Computed values

## hexagonal B$_2$Fe$_3$Zr [P6/mmm, #191]
PBEsol+DMFT results
largest lasting moment of a d shell in the paramagnet: 0.495 μB
largest instantaneous moment of a d shell: 1.785 μB
mass enhancement of the quasiparticles: 1.625

## Ba3ZrTi2O9 [Amm2], H substituting for O (next to 1 Ti), 1 in 18
N12-SX results
remark: doubtful: a hybrid seldom loses a moment, so this one has probably kept a false state from its start
computed widest gap near the Fermi level: 3.267 eV
computed gap between filled and empty levels: 0.000 eV
net spin moment of the cell: 0.000 μB
largest spin moment on one atom: 0.071 μB

## orthorhombic ordered SrZnIn$_{2.5}$Ga$_{0.5}$ [Amm2, #38]
r2SCAN+SOC results
computed band gap: 0.00 eV

## tetragonal Ga$_5$YZn [P4/mmm, #123], Ga-site In (In$_\text{Ga}$) (11-fold site), 1 out of 20
optPBE-vdW results
density of states within about 0.4 eV of the Fermi level: 0.354 states/eV per atom

## tetragonal B$_2$BaIr$_2$ [I4/mmm, #139]
BLYP results
density of states within about 0.4 eV of the Fermi level: 0.277 states/eV per atom

## trigonal Ba$_3$LaO$_9$Sn$_2$ [P-3m1, #164], Sn-site Ga (Ga$_\text{Sn}$), 1 out of 4
HSE06 results
substitution energy: 2.40 eV

## monoclinic BiNbO$_4$ (bismuth orthoniobate) [C2/c, #15], Nb-site Sn (Sn$_\text{Nb}$), 1 out of 4
r2SCAN results
lattice constant a: 7.165 Å
lattice constant b: 11.23 Å
lattice constant c: 5.117 Å
mean distance from the doped site to its 4 nearest neighbours: 2.027 Å
change in volume per atom: -0.307 %

## AgInBi [Immm], (100) surface, 6.2 Å film
PET-OMat-S (machine-learned potential) results
surface energy: 0.45 J/m²

## kotulskite (palladium monotelluride), neutral Pd self-interstitial (Pd$_\text{i}$), Te-rich case, periodic cell with 32 atoms
r2SCAN results
formation energy: 1.41 eV

## BiSbSnTe$_4$, Bi-site Pb (Pb$_\text{Bi}$) in a sheet, 1 out of 4
HSE06 results
work function: 5.23 eV

## CoLaNiP$_2$, thin film exposing the (100) face, approx. thickness 8 Å, Sc instead of the outermost La
PBEsol results
computed band gap: 0.00 eV

## trigonal F$_6$LiRbRh [P312, #149], (11-20)-oriented surface, film 10.5 angstroms in thickness
r2SCAN+rVV10 results
remark: doubtful: the gap is so narrow that the bands may be crossed or inverted
computed band gap: 0.14 eV

## tetragonal Mo$_4$Ta$_5$ [I4/mmm, #139], (110)-oriented surface, film 20.4 angstroms in thickness
r2SCAN results
work function: 4.76 eV

## Ca2Zn3 [Immm]
r2SCAN results
density of states within about 0.2 eV of the Fermi level: 0.542 states/eV per atom

## triclinic CdHg$_5$O$_6$ [P-1, #2]
r2SCAN+D3(BJ) results
density: 10.79 g/cm³
mean distance to the nearest neighbour: 2.084 Å
lattice constant a: 6.005 Å
lattice constant b: 6.069 Å
lattice constant c: 6.463 Å
mean distance from Hg to its 2 nearest neighbours: 2.079 Å

## cubic F$_6$Fr$_2$RhTl [Fm-3m, #225], (110)-oriented surface, film 13.1 angstroms in thickness
HSE06 results
computed band gap: 3.80 eV

## tetragonal NbRu$_3$Ti$_2$ [P4/mmm, #123], (101)-oriented surface, film 8.7 angstroms in thickness
r2SCAN results
density of states within about 0.2 eV of the Fermi level: 0.645 states/eV per atom

## tetragonal AsScTe [P4/nmm, #129], (100)-oriented surface, film 3.9 angstroms in thickness
HSE06 results
remark: doubtful: it includes the strain energy of another functional's geometry
surface energy: 0.39 J/m²

## monoclinic ClCuI [C2/m, #12]
r2SCAN+D3(BJ) results
lattice constant a: 12.52 Å
lattice constant b: 3.474 Å
lattice constant c: 7.149 Å
density: 4.831 g/cm³
mean distance to the nearest neighbour: 2.398 Å
β of the conventional cell: 92.82 °

## monoclinic O$_4$TaV [P2$_1$/c, #14], (001)-oriented surface, film 10.0 angstroms in thickness
r2SCAN results
computed band gap: 0.43 eV

## orthorhombic CaN$_6$ [Fddd, #70], N-site Se (Se$_\text{N}$) (3-fold site), doped with 2.08% selenium
r2SCAN+D3(BJ)-ATM results
net spin moment of the cell: 1 μB
largest spin moment on one atom: 0.189 μB

## cubic AgMg$_2$Ni [Fm-3m, #225], (110)-oriented surface, film 8.9 angstroms in thickness
LDA results
computed band gap: 0.00 eV

## chalcopyrite zinc tin antimonide, Sn-site Cu (Cu$_\text{Sn}$), 1 out of 8
HSE06 results
remark: doubtful: it includes the strain energy of another functional's geometry
substitution energy: 1.73 eV

## monoclinic La$_3$Pt$_7$Rh$_2$ [C2/m, #12], neutral missing Pt atom (V$_\text{Pt}$) (7-fold site), simulation box of 36 atoms
PBEsol results
density of states within about 0.4 eV of the Fermi level: 0.769 states/eV per atom

## Pt4AlGa [Pmc21]
MS-B86bl results
density of states within about 0.4 eV of the Fermi level: 0.410 states/eV per atom

## monoclinic CrF$_4$Na$_2$ [P2$_1$/c, #14], F-site O (O$_\text{F}$) (3-fold site), 1 out of 16
r2SCAN results
net spin moment of the cell: 15 μB
largest spin moment on one atom: 3.271 μB

## CuPt-ordered In$_{0.5}$Ga$_{0.5}$Sb [R3m, #160], (11-20)-oriented surface, film 4.5 angstroms in thickness
r2SCAN results
surface energy: 0.39 J/m²

## rhombohedral BaCu$_2$Ni [R-3m, #166], (11-20)-oriented surface, film 4.2 angstroms in thickness
r2SCAN+rVV10 results
density of states within about 0.2 eV of the Fermi level: 0.674 states/eV per atom

## monoclinic Ag$_5$As$_2$CuS$_8$ [C2, #5]
PET-MAD-S 1.6 (machine-learned potential) results
volume: 21.9 Å³ per atom

## trigonal S$_3$Sc$_2$Y [P-3m1, #164], (11-20)-oriented surface, film 3.7 angstroms in thickness
HSE12s results
work function: 2.82 eV

## tetragonal Hf$_2$N$_4$NbZr [I-4m2, #119], (100)-oriented surface, film 6.7 angstroms in thickness
HSEsol results
work function: 2.15 eV

## orthorhombic TlI$_3$ (thallous triiodide) [Pnma, #62]
WC results
computed smallest direct gap: 1.774 eV